Calculated properties

BrGaMgSe₂ (P3m1, No. 156) | HSE06 | calculated E_gap 1.98 eV